- rhombohedral Ga2SrP2 (R-3m, No. 166): HSE calculated band gap 0.56 eV
- VCoAs (Pnma): GGA-PBE calculated band gap 0.00 eV
- cubic PdTl2Cl6 (Fm-3m, No. 225): GGA-PBE calculated band gap 1.22 eV
- trigonal ZrLi2N2 (P-3m1, No. 164): an optimally tuned hybrid with spin-orbit coupling calculated band gap 2.78 eV
- monoclinic RhPdTe2I2 (C2/m, No. 12): HSE calculated band gap 0.44 eV
- monoclinic Mg5B6O14 (C2/c, No. 15): PBE0 calculated band gap 7.90 eV
- KTl3F6 (Fm-3m): HSE calculated band gap 5.61 eV
- Nb5AlSn2 (I4/mcm): GGA-PBE calculated band gap 0.00 eV